Calculated properties

Task: estimate the transition-state theory on rev-vdW-DF2//r2SCAN+rVV10 result for the reaction Hf(OiPr)4 → Hf(OiPr)3* + OiPr* (Hf(OiPr)4 = tetraisopropoxohafnium) at a full inhibitor layer of bis(dimethylamino)dimethylsilane (bound by SiMe2(NMe2)2 → SiC4H12N* + C2H6N*; 1.3 per nm²) on pristine W(110) (1.48 nm² cell, gas at 10 Pa) (remark: not checked against measurements; from a constrained structure, not a true saddle; the inhibitors move aside, over an unknown barrier; with estimated vibrations).
Answer: log10 of the first-order rate constant for reaction of the adsorbed species, in s⁻¹, at 250 °C -13.3

Task: estimate the r2SCAN+rVV10 result for the reaction HfCl4 → HfCl3* + Cl* at a full inhibitor layer of butylphosphonic acid (bound by BuPO3H2 + OH* → PC4H10O3* + H2O; 5.6 per nm²) on OH-covered Cu2O(100) (5.6 bridging OH per nm²), a model for native Cu oxide (1.43 nm² cell) (remark: not checked against measurements; a surface atom is drawn up, over an unknown barrier; from a constrained structure, not a true saddle).
Answer: energy of the transition state with respect to the separated reactants 5.58 eV, energy barrier with respect to the adsorbed state 5.90 eV and shift of the transition-state energy by the inhibitor, inhibited less uninhibited surface, each at its best site 6.81 eV